{"compound": "VS", "space_group": "No. 63", "method": "r2SCAN meta-GGA", "net magnetic moment μ [μ_B/atom]": 0.0}
{"compound": "GdOs2B2", "space_group": "No. 70", "method": "r2SCAN meta-GGA", "net magnetic moment μ [μ_B/atom]": 1.4}